First-principles data

| crystal | system | theory | remark | solution energy (against bulk Ba) [eV] | solution energy (against a free Ba atom) [eV] |
|---|---|---|---|---|---|
| an extra Ba atom in organosilicate glass (SiCOH) with two methyl groups to three Si | charge +1, Fermi level at mid-gap, mean over cells' lowest sites | r2SCAN+rVV10 on r2SCAN geometries | not checked against measurements; the glass is a bond-switching model | -1.10 | -3.30 |